{"formula": "Sn2CdAs2", "sg": "R-3m", "xc": "PET-MAD-S 1.6 (machine-learned potential)", "K_0 [GPa]": 49}
{"formula": "zinc-blende ZnSe", "sg": "F-43m", "xc": "rev-vdW-DF2", "K_0 [GPa]": 59, "experimental value": "bulk modulus = 59.5 GPa"}
{"formula": "Zn3SeTe2", "sg": "P3m1", "xc": "GGA-PBE", "K_0 [GPa]": 47}
{"formula": "NbTaAl2O8", "sg": "Cm", "xc": "SevenNet-l3i5 (machine-learned potential)", "K_0 [GPa]": 176}
{"formula": "cadmoselite (cadmium selenide)", "xc": "Stillinger-Weber (force field)", "K_0 [GPa]": 54, "experimental value": "bulk modulus = 53 GPa"}
{"formula": "GaIn3PSb3", "sg": "Amm2", "xc": "PET-MAD-S 1.6 (machine-learned potential)", "K_0 [GPa]": 48}
{"formula": "ZrSnS2Se2", "sg": "P3m1", "xc": "PBE+D3(BJ)", "K_0 [GPa]": 35}
{"formula": "Ni5Pd4Fe2Mn", "sg": "P4mm", "xc": "PET-OMat-S (machine-learned potential)", "K_0 [GPa]": 123}